First-principles data

| compound | system | functional | remark | result |
|---|---|---|---|---|
| BCl3 adsorbed on an amorphous Si3N4 surface carrying 4.3 NH2 and 4.3 NH groups per nm² | coverage 0.86 × 10¹⁴ cm⁻², molecular state | rev-vdW-DF2//r2SCAN+rVV10 | not checked against measurements; one small patch, and a learned potential made the glass; the surface is metastable, as it has a lower form | E_ad (negative values indicate attraction to the surface) -1.68 eV |
| amorphous SiO2 with 4.1 Si-CH3 per nm² | F atom (bonded to Hf; F-Hf 1.94 Å; one of 2 alike) of intact adsorbed HfF4, coverage 0.69 per nm² | r2SCAN ΔSCF on r2SCAN+rVV10 geometries | its lab check passed, but had no case like this; one small patch, and a learned potential made the glass | F 1s XPS binding energy referred to the vacuum level of the surface before adsorption and calibrated to a single measured peak 689.29 eV |
| CH2NH(ads) → CH2(ads) + NH(ads) on mixed-terminated (Al/Ir) IrAl(110) | - | harmonic transition-state theory on RPBE//rev-vdW-DF2 | - | log10 k_f(200 °C) in s⁻¹ 3.4; log10 k_f(300 °C) in s⁻¹ 5.1; log10 k_f(400 °C) in s⁻¹ 6.4; log10 of the reverse rate constant in s⁻¹ at 300 °C, per site at unit coverages 5.4; log10 γ at 300 °C, γ = reaction probability per gas-surface collision -6.3 |
| Cl-terminated Si(111) surface, one Cl atop each top Si atom, after F substitution of 5.2 Cl nm⁻² | A = 1.15 nm² per surface cell | rev-vdW-DF2//r2SCAN+rVV10 | r2SCAN+rVV10 missed its lab check on level shifts | modification-induced vacuum level shift, measured against the potential deep inside the slab 0.47 eV |